Compound  Case  Method  Remark  Result
gaseous WOF4(OMe2)⁻  doublet, anion of: (dimethyl ether)tetrafluorooxotungsten  ωB97X-D3(BJ)  -  Hirshfeld spin population on each F atom 0.05; Hirshfeld spin population on the dimethyl ether ligand 0.00
gaseous Si(allyl)F3⁻  doublet, anion of: (allyl)trifluorosilane  ωB97X-D3(BJ)  the ion is at best metastable  Hirshfeld spin population on each F atom 0.01